Task: estimate the transition-state theory on HSE06-D3(BJ)//r²SCAN+rVV10 result for the reaction O-H* + Si(OH)(OtBu)3 → O-Si(OH)(OtBu)2* + tBuOH (Si(OH)(OtBu)3 = tris(tert-butoxy)(hydroxy)silane) at a full inhibitor layer of (dimethylamino)trimethylsilane (bound by SiMe3(NMe2) + H* → SiC3H9* + C2H7N; 0.7 per nm²) on methylated amorphous SiO2 with 2.8 Si-CH3/nm² and 1.4 OH/nm² (model of SiOCH) (A = 1.45 nm², P = 10 Pa) (remark: not checked against measurements; one patch of a glass that a learned potential made; the slab may have a lower form; with estimated vibrations).
Answer: common logarithm of the net per-site reaction rate in s⁻¹ at 150 °C, competition from other reactions ignored -17.5, common logarithm of the net per-site reaction rate in s⁻¹ at 250 °C, competition from other reactions ignored -15.0 and common logarithm of the net per-site reaction rate in s⁻¹ at 350 °C, competition from other reactions ignored -13.3

Task: estimate the transition-state theory on rev-vdW-DF2//r²SCAN+rVV10 result for the reaction [C4H9S]* + Si(OH)(OtBu)3 → OH* + [C4H9S]Si(OtBu)3 (Si(OH)(OtBu)3 = tris(tert-butoxy)(hydroxy)silane) at a full inhibitor layer of butanethiol (bound by BuSH → C4H9S* + ½ H2; 5.9 per nm²) on clean (110) surface of molybdenum (A = 1.54 nm², P = 10 Pa) (remark: not checked against measurements; a surface atom is drawn up, over an unknown barrier; an inhibitor lifts off the surface, over an unknown barrier; from a constrained structure, not a true saddle; the final products' energy is unknown; with estimated vibrations).
Answer: common logarithm of the net per-site reaction rate in s⁻¹ at 150 °C, competition from other reactions ignored -103.6, common logarithm of the net per-site reaction rate in s⁻¹ at 250 °C, competition from other reactions ignored -84.5 and common logarithm of the net per-site reaction rate in s⁻¹ at 350 °C, competition from other reactions ignored -71.5

Q: What does transition-state theory on optB88-vdW//r²SCAN+rVV10 give for the reaction Mo(C6H6)2 → Mo(C6H6)* + C6H6* on bare cubic TaN(100), distorted (1.54 nm² cell, gas at 10 Pa) (remark: r2SCAN+rVV10 missed its lab check on sticking probabilities; a lower, reacted state exists; a structure isn't fully relaxed; crowded by its periodic images; from a constrained structure, not a true saddle; its electronic state is in doubt; the ideal slab's distortion is peculiar to this cell; with estimated vibrations)?
A: The common logarithm of the net per-site reaction rate in s⁻¹ at 150 °C, competition from other reactions ignored is 4.2, the common logarithm of the net per-site reaction rate in s⁻¹ at 250 °C, competition from other reactions ignored is 4.2, the common logarithm of the net per-site reaction rate in s⁻¹ at 350 °C, competition from other reactions ignored is 4.1 and the common logarithm of the net per-site reaction rate in s⁻¹ at 450 °C, competition from other reactions ignored is 4.1.

Q: What does transition-state theory on rev-vdW-DF2//r²SCAN+rVV10 give for bis(ethylbenzene)molybdenum adsorbed on amorphous MoO3 with 4.1 OH per nm² (a model of molybdenum's native oxide) (1.46 nm² cell, gas at 10 Pa) (remark: not checked against measurements; one patch of a glass that a learned potential made)?
A: The common logarithm of the fraction of sites occupied by the intact molecule at equilibrium at 250 °C, disregarding reactions is 0.0.

Q: What does optB88-vdW//r²SCAN+rVV10 give for the reaction [C6H5N]H* + NiCp2 → [C6H5N]Ni(C5H5)* + CpH (NiCp2 = bis(cyclopentadienyl)nickel) at a full inhibitor layer of aniline (bound by aniline → C6H6N* + ½ H2; 4.5 per nm²), less one molecule per cell, on clean TiN (100) facet (1.78 nm² surface unit cell) (remark: not checked against measurements; a spectator ligand has slipped on or left its metal)?
A: The ETS relative to the separated reactants is 2.02 eV, the activation energy Ea referenced to the adsorbed state is 2.87 eV and the ΔE, separated reactants → adsorbed products is 1.46 eV.

Task: estimate the transition-state theory on rev-vdW-DF2//r²SCAN+rVV10 result for isopropoxodimethylaluminium adsorbed on a full inhibitor layer of (dimethylamino)trimethylsilane (bound by SiMe3(NMe2) + H* → SiC3H9* + C2H7N; 2.7 per nm²) on amorphous Al2O3 with 7.2 OH per nm² (1.11 nm² cell, gas at 10 Pa) (remark: not checked against measurements; one patch of a glass that a learned potential made; the slab has a lower form; with estimated vibrations).
Answer: common logarithm of the fraction of sites occupied by the intact molecule at equilibrium at 250 °C, disregarding reactions -7.8

Task: estimate the transition-state theory on HSE06-D3(BJ)//r²SCAN+rVV10 result for the reaction Ru(tmm)(CO)3 → Ru(tmm)(CO)2* + CO (Ru(tmm)(CO)3 = tricarbonyl(trimethylenemethane)ruthenium) at a full inhibitor layer of (dimethylamino)trimethylsilane (bound by SiMe3(NMe2) + H* → SiC3H9* + C2H7N; 3.3 per nm²) on Si0.5Ge0.5(100) with OH on each dimer's Si and H on its Ge, on alternate sides of the row (A = 1.22 nm², P = 10 Pa) (remark: not checked against measurements; from a constrained structure, not a true saddle; one random arrangement of the alloy; the final products' energy is unknown; with estimated vibrations).
Answer: common logarithm of the net per-site reaction rate in s⁻¹ at 150 °C, competition from other reactions ignored -72.2, common logarithm of the net per-site reaction rate in s⁻¹ at 250 °C, competition from other reactions ignored -58.7 and common logarithm of the net per-site reaction rate in s⁻¹ at 350 °C, competition from other reactions ignored -49.5

Task: estimate the transition-state theory on rev-vdW-DF2//r²SCAN+rVV10 result for the reaction Ru(C6H6)(chd·H)* + H2 → Ru(chd·H)(H2)* + C6H6 (with the co-reactant's H-H bond parted) on amorphous HfO2 surface with an OH density of 6.7 nm⁻² and chemisorbed O-Ru(C6H6)(chd·H)* formed when Ru(C6H6)(chd) reacts at O-H* with H transferred to the chd ligand (A = 1.19 nm², P = 10 Pa) (remark: not checked against measurements; a lower path may exist; a structure isn't fully relaxed; one patch of a glass that a learned potential made; the saddle may be that of another motion; with estimated vibrations).
Answer: common logarithm of the net per-site reaction rate in s⁻¹ at 150 °C, competition from other reactions ignored -12.8, common logarithm of the net per-site reaction rate in s⁻¹ at 250 °C, competition from other reactions ignored -9.7, common logarithm of the net per-site reaction rate in s⁻¹ at 350 °C, competition from other reactions ignored -7.6 and common logarithm of the net per-site reaction rate in s⁻¹ at 450 °C, competition from other reactions ignored -6.1

Task: estimate the transition-state theory on r²SCAN+rVV10 result for the reaction C4H12NSi* → CH3* + C3H9NSi* at a full inhibitor layer of bis(dimethylamino)dimethylsilane (bound by SiMe2(NMe2)2 → SiC4H12N* + C2H6N*; 1.3 per nm²) on clean (110) surface of tungsten (1.48 nm² surface unit cell) (remark: this method missed its lab check on layers' densities and losses; the products may lie far above their lowest places; with estimated vibrations).
Answer: base-10 logarithm of the reverse rate coefficient in s⁻¹ at 250 °C 10.5

Q: What does transition-state theory on optB88-vdW//r²SCAN+rVV10 give for the reaction MoCl5 → MoCl4* + Cl* at a full inhibitor layer of trimethoxy(propyl)silane (bound by Si(nPr)(OMe)3 + H* → SiC5H13O2* + CH4O; 2.3 per nm²), less one molecule per cell, on hydroxylated m-ZrO2(-111) with 4.5 bridging OH/nm² (A = 1.33 nm², P = 10 Pa) (remark: not checked against measurements; from a constrained structure, not a true saddle; in the adsorbed product the ligand only bridges to the surface; no saddle was found; other bonds change too; with estimated vibrations)?
A: The common logarithm of the net per-site reaction rate in s⁻¹ at 250 °C, competition from other reactions ignored is 4.1, the common logarithm of the net per-site reaction rate in s⁻¹ at 400 °C, competition from other reactions ignored is 4.1 and the common logarithm of the net per-site reaction rate in s⁻¹ at 550 °C, competition from other reactions ignored is 3.9.

Q: What does transition-state theory on r²SCAN+rVV10 give for the reaction O-H* + HfCpCl3 → O-HfCl3* + CpH (HfCpCl3 = trichloro(cyclopentadienyl)hafnium) on disordered RuO2 layer on Ru(0001), with 3.8 OH per nm² (a model of ruthenium's native oxide) (1.57 nm² cell, gas at 10 Pa) (remark: this method missed its lab check on sticking probabilities; a structure isn't fully relaxed; includes a change of the surface's moments; one patch of a glass that a learned potential made)?
A: The Arrhenius parameter Ea for the rate constant from the adsorbed state at 250 °C is 0.98 eV, the log10 A (s⁻¹), reaction from the adsorbed state, 250 °C is 13.4 and the log10(k/s⁻¹) from the adsorbed state at 250 °C is 4.0.

Q: What does r²SCAN+rVV10 give for the reaction Ru(PhEt)* + H2 → RuH(PhEt)* + H* (with that H on an atom that held the fragment) on amorphous WO3 with 4.1 OH per nm² (a model of tungsten's native oxide), carrying the product of Ru(PhEt)(Et-chd) → Ru(PhEt)* + Et-chd (1.46 nm² surface unit cell) (remark: one patch of a glass that a learned potential made; the precursor's own reaction is doubtful)?
A: The final-state (FS) bond length of the new H–O bond is 1.01 Å and the final-state (FS) bond length of the new Ru–H bond is 1.62 Å.

Task: estimate the transition-state theory on rev-vdW-DF2//r²SCAN+rVV10 result for the reaction Ru(cymene)(chd) → C16H21Ru* + H* (by C-H scission, and then H2O leaves to the gas, taking the surface's OH with it; Ru(cymene)(chd) = (1,3-cyclohexadiene)(p-cymene)ruthenium) on native cobalt oxide, modelled as wurtzite CoO(0001) with 5.7 bridging OH/nm² (A = 1.40 nm², P = 10 Pa) (remark: not checked against measurements; this method nearly closes the oxide's gap; with estimated vibrations).
Answer: Arrhenius activation energy of the gaseous product's desorption step, 250 °C 0.79 eV and log10[k_des(product) (s⁻¹)] at 250 °C 9.9

Task: estimate the r²SCAN+rVV10 result for tetrakis(dimethylamido)hafnium adsorbed on a full inhibitor layer of butyl(dimethylamino)dimethylsilane (bound by SiMe2(nBu)(NMe2) → SiC8H20N* + ½ H2; 1.9 per nm²), less one molecule per cell, on clean (0001) surface of ruthenium (1.57 nm² surface unit cell) (remark: not checked against measurements; the inhibitors move aside, over an unknown barrier).
Answer: ΔE_ads for the molecularly adsorbed state (negative = stable) -2.38 eV

Task: estimate the HSE06-D3(BJ)//r²SCAN+rVV10 result for the reaction Ru(EtCp)* + H2 → RuH* + EtCpH on Cu2O(100) with 5.6 bridging OH per nm² (a model of copper's native oxide), carrying the product of O-H* + Ru(EtCp)(dmpd) → O-Ru(EtCp)* + Hdmpd (1.43 nm² surface unit cell) (remark: not checked against measurements; the precursor's own reaction is doubtful).
Answer: ΔE, separated reactants → adsorbed products 0.18 eV, reaction energy from the separated reactants to the separated products 2.90 eV and desorption energy of the gaseous by-product 2.72 eV

Q: What does rev-vdW-DF2//r²SCAN+rVV10 give for bis(acetylacetonato)dicarbonylruthenium adsorbed on a-TiO2 (4.1 OH/nm²) (1.46 nm² surface unit cell) (remark: not checked against measurements; a lower, reacted state exists; one patch of a glass that a learned potential made)?
A: The ΔE_ads for the molecularly adsorbed state (negative = stable) is -1.04 eV.

Task: estimate the transition-state theory on rev-vdW-DF2//r²SCAN+rVV10 result for the reaction Co(CO)3(NO) → Co(CO)2(NO)* + CO* at a full inhibitor layer of aniline (bound by aniline → C6H6N* + ½ H2; 5.4 per nm²) on clean (111) surface of copper (A = 1.48 nm², P = 10 Pa) (remark: not checked against measurements; a surface atom is drawn up, over an unknown barrier; an unconfirmed saddle; with estimated vibrations).
Answer: Arrhenius parameter Ea for the rate constant from the adsorbed state at 250 °C 2.27 eV, log10(k/s⁻¹) from the adsorbed state at 250 °C -9.3, base-10 logarithm of the reverse rate coefficient in s⁻¹ at 250 °C 12.1 and log10 of the site-normalized forward reaction rate in s⁻¹ at 250 °C, treating the reaction as irreversible -20.5

Q: What does transition-state theory on optB88-vdW//r²SCAN+rVV10 give for tetrakis(dimethylamido)hafnium adsorbed on a full inhibitor layer of octylphosphonic acid (bound by OctPO3H2 + NH2* → PC8H18O3* + NH3; 4.3 per nm²), less one molecule per cell, on a-Si3N4 surface bearing 4.3 NH2 groups and 4.3 NH groups per nm² (1.16 nm² surface unit cell) (remark: not checked against measurements; one patch of a glass that a learned potential made; the reference layer relaxed to a lower form; the slab has a lower form; with estimated vibrations)?
A: The decadic logarithm of the molecular desorption rate constant in s⁻¹ at 150 °C is 9.4, the decadic logarithm of the molecular desorption rate constant in s⁻¹ at 250 °C is 11.2 and the decadic logarithm of the molecular desorption rate constant in s⁻¹ at 350 °C is 12.5.